When InGaAsSb (P3m1) is calculated with LDA, the mean density of states in a window of roughly ±0.2 eV centred on E_F is 0.108 states/eV per atom.

When Hg2SSe (P3m1) (+1.2% biaxial strain in the (0001) plane) is calculated with LDA, the lowest optical phonon frequency at Γ (imaginary shown as negative) is 19.76 cm-1.

We ran PBEsol on BaSrHf2O6 (P4/mmm) and found that its cell parameter a is 4.133 angstrom, its c-axis lattice parameter is 8.266 angstrom, its ρ_calc is 7.971 g cm⁻³, its mean nearest-neighbor separation is 2.229 angstrom, its minimum distance from Sr to its nearest neighbors is 2.885 angstrom and its longest Sr–X distance (X = first-shell neighbor) is 2.923 angstrom.

When InSnBr3 (Pnma) is calculated with PBEsol, the calculated min. direct gap is 1.908 eV.